DFT results

Formula  Symmetry  Method  Result
orthorhombic Cs4SrCdTe4  I222  r²SCAN+rVV10  shear modulus μ 4 GPa; E 12 GPa
orthorhombic Ti8OsCu2Te  Cmcm  HSE06+D3  cell volume per atom 15.1 Å3/atom